{"compound": "Hg3Zn3Se2S2Te2", "space_group": "Cm, monoclinic", "method": "DFT-HSE06", "mixing enthalpy with respect to Cm Hg3Zn3Se4Te2 and Cm Hg3Zn3S4Te2 [meV atom⁻¹]": -6.142}